| crystal | symmetry | system | functional | remark | result |
|---|---|---|---|---|---|
| TaPtSe4 | P2/m, #10 | - | r2SCAN+rVV10 | - | average DOS within approximately ±0.2 eV of the Fermi level 0.509 states/eV per atom |
| Ga2SeS | P3m1 | +1% uniaxial strain along [1-100] | PBE+D3(BJ) | - | average lateral strain -0.243 % |
| Mg4SnZnO6 | P2/m, #10 | at 6 GPa | HSE06@PBE | - | calculated band gap 1.32 eV |
| BaFe2PbO6 | P4/mmm, #123 | - | PET-OMat-S (machine-learned potential) | without LO-TO splitting | maximum zone-center phonon frequency (no LO-TO splitting) 474 cm^-1 |